Computed values

Crystal, Space group, Case, Theory, Result
RbNa2H3, Immm, +1.5% uniaxial strain along [001], LDA, lowest optical phonon at the zone centre (negative if imaginary) 79.86 cm⁻¹
Nb4V2C3, #157, -, SevenNet-l3i5 (machine-learned potential), elastic constant C44 64.63 GPa; Poisson's ratio (Hill average) 0.335; longitudinal speed of sound in a polycrystal 6.301 km/s; transverse speed of sound in a polycrystal 3.142 km/s; elastic Debye temperature 442.4 K